Calculated properties

AlBe₂O₂N (P3m1) was studied in DFT (r2SCAN), where its density equals 3.40 g/cm³, its formation energy with respect to competing phases equals 89 meV atom⁻¹ and its crystal binding energy relative to isolated atoms equals 6.05 eV atom⁻¹.
YMnO2(BO3) (P3) was studied in r²SCAN+U, where its density equals 4.50 g/cm³ and its formation energy with respect to competing phases equals 50 meV atom⁻¹.
Zr₃CoS₆ (Pc) was studied in DFT (r2SCAN), where its density equals 4.23 g/cm³, its formation energy with respect to competing phases equals 28 meV atom⁻¹ and its crystal binding energy relative to isolated atoms equals 5.54 eV atom⁻¹.
MoNbO₃BrF₄ (P1̄) was studied in rev-vdW-DF2, where its density equals 3.63 g/cm³ and its formation energy with respect to competing phases equals 50 meV atom⁻¹.
Ni₃SiO₅ (P2₁/m) was studied in r²SCAN+U, where its density equals 4.75 g/cm³ and its formation energy with respect to competing phases equals 332 meV atom⁻¹.
Within DFT (r2SCAN), RuGaO₃ (P2/c) is found to have a density of 7.19 g/cm³, a formation energy with respect to competing phases of 110 meV atom⁻¹ and a crystal binding energy relative to isolated atoms of 5.00 eV atom⁻¹.
Within r²SCAN+rVV10, molybdenum tetraphosphide (C2/c) (no spin) is found to have a density of 4.51 g/cm³, a crystal binding energy relative to isolated atoms of 4.45 eV atom⁻¹ and a density of states at the Fermi energy of 0.057 per eV per atom.
In4Pa2O11 (P2) was studied in DFT (r2SCAN), where its density equals 8.21 g/cm³ and its crystal binding energy relative to isolated atoms equals 5.73 eV atom⁻¹.